Computed values

r2SCAN+U predicts that RbTlCoO3 (P-1) has a nearest neighbours (Co–O) of 1.92 Å, a nearest neighbours (Tl–O) of 2.17 Å and a nearest neighbours (Rb–O) of 2.77 Å.
r2SCAN predicts that Cr3Rh3Ir2 (Immm) has a nearest neighbours (Cr–Ir) of 2.64 Å and a nearest neighbours (Cr–Rh) of 2.68 Å.
r2SCAN gives Pd$_{5}$Sb (#12) a nearest neighbours (Pd–Sb) of 2.76 Å and a nearest neighbours (Pd–Pd) of 2.77 Å.
r2SCAN+rVV10 predicts that TlPbH$_{2}$Cl$_{8}$ (#2) has a nearest neighbours (H–Cl) of 1.36 Å, a nearest neighbours (Tl–Cl) of 2.55 Å and a nearest neighbours (Pb–Cl) of 2.64 Å.